[PET-MAD-S 1.6 (machine-learned potential)] La4PoTe3 (Pm-3m), neutral Po vacancy (VPo), 32-atom cell, from the pure elements: energy of formation = 3.11 eV